Compound	Space group	Functional	Remark	E_mix (ref. Si₂N₂O and Ge₂N₂O, both Cmc21) [meV atom⁻¹]
SiGeN₂O	P2₁	B3LYP	doubtful: it includes the strain energy of another functional's geometry	2.864
Si₃GeN₄O₂	P1	RPBE	doubtful: it includes the strain energy of another functional's geometry	3.203